DFT results

an N vacancy near the interface of Si3N4 on Si(111), 2.4 Å into the amorphous Si3N4 from interface 1, at a site bonded to 3 Si
functional: hybrid DFT (HSE06)
remark: one site in one model
total spin moment in charge state 0: 1 μB
shortest distance between Si atoms on opposite sides of the vacancy, charge state 0: 2.59 angstrom
max. Hirshfeld spin per atom (Si, q = 0): 0.47 μB

wet chemical oxidation of the Si-Si bond in silicon (cluster model Si(SiH₃)F₂-SiH₃) by aqueous HO₂⁻, explicit solvation by 2 extra waters, 1 molar etchant, oxidation in more than one elementary step
functional: r2SCAN-D4/SMD//B3LYP-D4
remark: this method missed its lab check
ΔG‡ at 25 °C (maximum rise in G from the reactants or any prior minimum): 23.3 kJ/mol
log10 of the per-bond transition state theory rate in s⁻¹ at 25 °C in 1 M etchant: 8.7

amorphous GaZnO_x (Ga/Zn = 1/5), H on metal at interstitial H (charge -1)
functional: LAK on r2SCAN geometries
remark: such values missed their lab check, which had only other elements; a learned potential made the glass; some sites include a lasting rearrangement of the glass; most sites probably have a lower form
avg. absolute ²H QCC (C_Q, 27 sites): 0.065 MHz
lower end of the range of ²H C_Q magnitudes at 27 sites: 0.037 MHz
maximum magnitude of the ²H quadrupolar coupling constant C_Q over 27 sites: 0.097 MHz
standard deviation (1σ) of the magnitude of the ²H quadrupolar coupling constant C_Q over 27 sites: 0.017 MHz
magnitude of the ²H quadrupole coupling constant C_Q (e²qQ/h), mean of 18 sites bonded to 2 Zn: 0.065 MHz
magnitude of the ²H quadrupole coupling constant C_Q (e²qQ/h), mean of 4 sites bonded to 3 Zn: 0.056 MHz

the reaction H2* + Cl* → HCl* + H* on Ni/Si-terminated NiSi(111) precovered with 6.9 Cl per nm², 1.16 nm² cell
functional: rev-vdW-DF2
remark: not checked against measurements; the layer rearranges into a higher form than its reference, and a lower one may exist
energy change of the surface reaction, each species adsorbed on its own: 0.55 eV

fluorinated bixbyite Y₂O₃(111), F areal density 3.1 × 10¹⁴ cm⁻², reaction Y* + 3 F* + 2 pyridine(g) → Y vacancy + YF3(py)2(g) (py = pyridine) at a top Y atom (originally bonded to 3 O and 3 F), A = 1.94 nm² per surface cell
functional: r2SCAN+rVV10
remark: not checked against measurements
energy change of the overall reaction per etched atom: 6.15 eV

Cu-doped ZnSe (F-43m, 6.25% of Zn sites substituted, 1.4×10²¹ cm⁻³), without spin-orbit coupling, periodic arrangement of neutral dopant atoms, undoped bulk r2SCAN cell dimensions
functional: DFT (r2SCAN)
remark: not checked against measurements
hole Fermi energy Ev − EF of the undoped host at equal hole density in the rigid-band approximation: 0.225 eV
density of states at EF with the host bands unperturbed and EF shifted to give the same hole concentration: 9.5e+21 per eV per cm³

amorphous Ga-Zn oxide (Ga:Zn = 1:2), O atom (neighbours Ga at 1.90 Å (which has 4 O), Zn at 2.04 Å (4 O), Ga at 2.08 Å (5 O), Zn at 2.09 Å (3 O); 2.98 Å from the defect) at an O vacancy holding one H (charge 0; as H on metal; the missing O was bonded to 4 Zn; nearest metals Zn at 1.5 Å, Zn at 1.6 Å, Zn at 1.8 Å, Zn at 2.4 Å and Zn at 3.5 Å)
functional: DFT (r2SCAN)
remark: not checked against measurements; a learned potential made the glass; this form is never the stable one in HSE06
isotropic hyperfine interaction constant of the ¹⁷O nucleus: -52.5 MHz
principal ¹⁷O hyperfine coupling constant of smallest magnitude: -43.5 MHz
¹⁷O hyperfine coupling Ayy (intermediate-magnitude principal value): -43.5 MHz
¹⁷O hyperfine principal value (largest in magnitude): -70.6 MHz

4H-SiC, Ti-C pair (Ti_{Si}–Cᵢ), 4H, Si(k) site, q = -1, S = 1/2, approx. Cs symmetry
functional: hybrid DFT (HSE06)
sum of C atomic spin populations: 0.69 electrons
sum of Si atomic spin populations: 0.18 electrons
sum of Ti atomic spin populations: 0.12 electrons

adsorbate-free AlN(101̄0), neutral As atom on N's site, lateral cell area of 1.23 nm²
functional: r2SCAN+rVV10
remark: this method missed its lab check
segregation energy from the sixth atomic layer to the top atomic layer, negative if favourable: -4.02 eV
6th-to-2nd-layer segregation energy, negative when segregation is favoured: -1.44 eV
layer-6-to-layer-4 segregation energy, negative values favour segregation: -0.11 eV

Co solute at the fcc Ir Σ3 (112)[11̄0] STGB, substitutional at Ir site, 1.38 solute atoms/nm²
functional: LDA + Landauer transport
remark: the same calculation in r2SCAN missed its lab check on pure metals' clean boundaries; what a magnetic solute adds depends strongly on the functional; may not be converged
impurity-induced excess boundary resistance (resistance × area): 0.025 fΩ m²
specific resistance (resistance × area): 0.582 fΩ m²
mean electron reflection probability: 54.0 %
G/A (Landauer): 0.9280 ×10¹⁵ S/m²

amorphous InGaO_x (In/Ga = 3/1), O atom (bonded to 4 In; 3.11 Å from the defect) at an O vacancy (charge 0; the missing O was bonded to 4 In; nearest metals In at 1.7 Å, In at 2.2 Å, In at 2.4 Å, In at 2.8 Å and In at 3.3 Å)
functional: DFT (r2SCAN)
remark: not checked against measurements; a learned potential made the glass; it may ionize in a larger cell; with the core hole its sign may differ
initial-state chemical shift of the O 1s binding energy from its mean in the defect-free film: 0.14 eV
change in the atom's initial-state O 1s binding energy on introducing the defect: 0.14 eV

the reaction Ni(iPr-dad)2* → Ni(CH3CH(CH3)NCHCHNC(CH3)CH3)(iPr-dad)* + H* on Al-terminated Ni2Al3(10-11), iPr-dad: 1,4-diisopropyl-1,4-diazabutadiene
functional: harmonic transition-state theory on r2SCAN+rVV10//rev-vdW-DF2
remark: the same calculation in rev-vdW-DF2 missed its lab check on barriers; a reactant or product has no intact minimum
log10(kf/s⁻¹) at 200 °C: 0.4
log10(kf/s⁻¹) at 300 °C: 2.4
log10(kf/s⁻¹) at 400 °C: 3.8
log10 of the probability of reaction per surface impingement from the gas at 300 °C: 0.0